Calculated properties

According to harmonic transition-state theory on RPBE//rev-vdW-DF2, the reaction O2* → 2 O* on Ru(0001) precovered with 3.1 Me-amd per nm² (1.59 nm² cell, Me-amd: N,N'-dimethylacetamidinate) (remark: any barrier to entering the layer is left out) has a log10 of the reaction probability per collision from the gas (300 °C, if the layer doesn't block it) of 0.0.